First-principles data

At the TASK level, hexagonal Fe₃InSn₂ (P6/mmm, No. 191) (remark: not the ground state) shows a near-Fermi-level density of states (DOS, window half-width ≈ 0.2 eV) of 0.461 states/eV per atom, a spin polarisation in the vicinity of the Fermi level of -37.98 % and a largest atomic spin magnetic moment of 2.576 μ_B. At the HSE06 level, hexagonal Zr₃O (P6₃22, No. 182) (biaxial ε_∥ = +3%, (11-20) plane) shows a calculated electronic band gap of 0.00 eV. At the HISS level, tetragonal Mg₃BeN₂O (P4/mmm, No. 123) shows a m_e* of 0.33 mₑ. At the r2SCAN level, tetragonal Cd₄AgAl₃ (P4/mmm, No. 123) shows a near-Fermi-level density of states (DOS, window half-width ≈ 0.2 eV) of 0.334 states/eV per atom. According to mTASK, orthorhombic Ba₂PbBi₂ (Cmc2₁, No. 36) has a hole effective mass (harmonic mean over directions) of 0.324 mₑ. At the G0W0+BSE level, tetragonal GaAl₄N₅ (I-4, No. 82) shows a n(589 nm) with excitonic effects of 2.251. According to r²SCAN-L, TaMo2S2Se4 (P3m1) has a near-Fermi-level density of states (DOS, window half-width ≈ 0.2 eV) of 0.305 states/eV per atom. At the PBEsol level, orthorhombic ZrAgAl (Imma, No. 74) shows a ρ of 7.038 g/cm³, an average nearest-neighbor distance of 2.790 Å, a unit-cell parameter a of 5.331 Å, a cell length b of 5.371 Å, a cell length c of 7.450 Å and a ⟨d⟩ from the Ag site to its 6 NNs of 2.659 Å.